DFT results

With AM05, we obtain for a Pb atom occupying a Mg lattice site in Al3Pt4MgCa2 (space group P-4m2) (on 1 of 4 sublattice sites) (remark: doubtful: it includes the strain energy of another functional's geometry) a substitution energy E_sub of 1.35 eV.